First-principles data

formula & symmetry & method & remark & energy of mixing from In3GaAs2Sb2 and In3GaAs2P2 in the Pmm2 structure [meV/atom] \\
\hline
In6Ga2As4SbP3 & Fmm2 & HSE06 hybrid DFT & doubtful: it includes the strain energy of another functional's geometry & 4.914 \\